Calculated properties

| Compound | Symmetry | Theory | Energy of the dominant peak in the electron energy-loss spectrum from time-dependent DFT [eV] |
|---|---|---|---|
| BaMgS4 | P2_1/c | time-dependent LDA | 22.2 |
| LiAlCl4 | Pmn2_1 | time-dependent LDA | 19.7 |
| GdBiS3 | R3c | time-dependent LDA | 17.1 |
| Li3P | P6_3/mmc | time-dependent LDA | 14.8 |
| Re4OsAl4 | I4/mmm | time-dependent r2SCAN | 24.8 |
| W4Cr | I4/m | time-dependent LDA | 25.5 |
| Al3BS6 | C2 | time-dependent LDA | 19.5 |
| Li2TcCl6 | P-31m | time-dependent LDA | 22.7 |
| WRu2B5 | P-3m1 | time-dependent LDA | 27.1 |
| RhIr | R-3m | time-dependent r2SCAN | 34.0 |
| GdAsP4 | P21/m | time-dependent LDA | 17.7 |
| Tc2Ir3Pt | Amm2 | time-dependent r2SCAN | 31.5 |
| Cs2KAlCl6 | Fm-3m | time-dependent LDA | 22.1 |
| MoAl3B8 | Fmmm | time-dependent LDA | 22.9 |
| URh2B2C | I4/mmm | time-dependent LDA | 31.4 |
| RuPtBe2 | Fm-3m | time-dependent r2SCAN | 26.0 |
| LiRaCl3 | Pm-3m | time-dependent LDA | 23.2 |
| CsAmCl3 | P4/mbm | time-dependent LDA | 22.7 |
| C54 RuAl2 | - | time-dependent LDA | 19.7 |
| Mg2NCl | R-3m | time-dependent LDA | 19.1 |
| cubic antiperovskite Li3OCl | - | time-dependent r2SCAN | 21.5 |
| W4Al | I4/m | time-dependent LDA | 23.6 |
| MgBeS2 | I-42d | time-dependent LDA | 18.3 |
| Tc3Pt4B5 | P-6m2 | time-dependent LDA | 28.4 |
| α-Si3N4 | - | time-dependent r2SCAN | 24.1 |
| Cs2AgCeCl6 | Fm-3m | time-dependent LDA | 22.6 |
| BCl3 | P63/m | time-dependent LDA | 21.2 |
| RuCu4Al7 | R-3m | time-dependent r2SCAN | 17.1 |
| Gd3Rh2B2N3 | I4/mmm | time-dependent LDA | 33.8 |
| Ru2Si | Pnma | time-dependent r2SCAN | 26.9 |
| Nb5B6 | Cmmm | time-dependent LDA | 23.4 |
| RhIr8Pt | P4/m | time-dependent r2SCAN | 34.0 |